{"formula": "homogeneous gas reaction in which WBr5 and SiH(CH3)3 swap ligands to yield WHBr4 and SiBr(CH3)3", "xc": "ωB97X-D3(BJ)", "internuclear separation of the reacting W–Br bond in the first reactant [Å]": 2.39, "W–Br Mayer bond order in the first reactant (reacting bond)": 1.20, "Hirshfeld charge of W in the first reactant [e]": 0.39, "d(Si–H) of the reacting bond in the second reactant [Å]": 1.49, "BO_Mayer(Si–H) of the reacting bond in reactant 2": 0.94, "Hirshfeld charge on Si in the second reactant [e]": 0.36}
{"formula": "pre-reactive complex for the protonolysis reaction WBr3F2 + HF → WBr2F3 + HBr in the gas phase", "case": "calculated as a doublet", "xc": "ωB97X-D3(BJ)", "W–Br distance (bond broken in the reaction) [Å]": 2.50, "bond order (Mayer) of the W–Br bond broken on going from reactants to products": 0.88, "H–F distance (bond broken in the reaction) [Å]": 0.95, "bond order (Mayer) of the H–F bond broken on going from reactants to products": 0.87, "W–F separation for the bond created by the reaction [Å]": 2.35, "MBO of the W–F bond that forms in the reaction": 0.24}